Simulation summary

Nb at the (11-21)[1-100] symmetric tilt grain boundary in hcp Ru, one solute atom per 0.84 nm²
functional: RPBE
remark: only its sign in r2SCAN was checked against measurements
Rice-Wang change in cleavage work per impurity atom (negative when embrittling), impurity left in place on cleavage: -0.21 eV

Ta segregated to the coincidence interface between Cu(001) and TiN(001), Γ = 1/0.83 atoms/nm², 13:9 interface supercell, twisted by 33.7°, TiN lattice strained 1.5% and 1.5%
functional: r2SCAN
remark: this method missed its lab check; an idealized interface, with no sites tried inside the TiN
Rice-Wang strengthening energy per solute atom (positive = strengthening, negative = embrittling), solute remaining on the TiN surface: 4.36 eV
solute effect on work of separation, ΔW_sep per unit area, solute on the TiN cleavage surface: 0.84 J m⁻²

Mn at the [-111] Σ13 (431) symmetric tilt grain boundary in bcc Mo, solute coverage of one atom per 1.01 nm²
functional: RPBE
remark: only its sign in r2SCAN was checked against measurements
Rice-Wang ΔW_sep per solute, most favorable free-surface site on either side of the fracture (< 0 embrittling): -0.15 eV

Pt at the Σ5 (310)[001] symmetric tilt grain boundary in fcc Rh, one solute atom per 0.91 nm²
functional: r2SCAN
remark: only its sign was checked against measurements
Rice-Wang ΔW_sep per solute, most favorable free-surface site on either side of the fracture (< 0 embrittling): -0.17 eV
Δ(2γ_int), solute at its most stable site on either fracture surface: -0.03 J m⁻²

W on the Ni sublattice at the Σ9 (221)[1-10] symmetric tilt GB of CsCl-ordered NiAl, solute coverage of one atom per 0.74 nm²
functional: r2SCAN
remark: not checked against measurements; the cut leaves faces that lie above the crystal's plain ones
Rice-Wang ΔW_sep per solute, most favorable free-surface site on either side of the fracture (< 0 embrittling): 0.16 eV
Δ(2γ_int), solute at its most stable site on either fracture surface: 0.03 J m⁻²
free-surface segregation energy ΔE_seg^FS in NiAl, relative to the solute on a substitutional bulk site, for the most stable site on either fracture surface (negative = segregation favored): -0.63 eV

Ti at the coincidence interface of Cu(111) with two sheets of graphene, one solute atom per 0.66 nm², matched at 12:13 surface cells, rotated by 16.1°, graphene strained by -1.5% and -1.5%
functional: rev-vdW-DF2
remark: the same calculation in r2SCAN missed its lab check; an idealized interface, with no sites tried inside the graphene
Rice-Wang embrittlement energy per solute atom, signed negative for embrittlers and positive for cohesion enhancers, solute ending up on the Cu fracture surface: -0.06 eV

Ru substituting for Ni at the (101) twin boundary in MnP-type NiSi, one solute atom per 1.01 nm²
functional: PBEsol
remark: not checked against measurements; the fracture surfaces are metastable
Rice-Wang ΔW_sep per solute, most favorable free-surface site on either side of the fracture (< 0 embrittling): -0.44 eV

IrAl (CsCl prototype), Σ3 (112)[1-10] symmetric tilt grain boundary, Mg on Al site, solute coverage of one atom per 0.88 nm²
functional: PBEsol
remark: not checked against measurements
Rice-Wang ΔW_sep per solute, most favorable free-surface site on either side of the fracture (< 0 embrittling): 0.04 eV